First-principles data

## CsFeF$_6$ [#166], constrained to the FrFeF$_6$ lattice
GGA-PBEsol results
magnetization M: 0.4 Bohr magnetons per atom

## SrIn2Ag3 [P6/mmm]
MACE-MPA-0 (machine-learned potential) results
formation energy from the elements: -0.2 eV per atom

## Rb$_3$LuCl$_6$ [#148]
r²SCAN results
remark: doubtful: two programs disagree under PBEsol
theoretical bandgap energy: 5.8 eV

## TiMoSi2C4 [P3m1], at 4 GPa
GGA-PBEsol results
density of states within about 0.2 eV of the Fermi energy: 0.273 states/eV per atom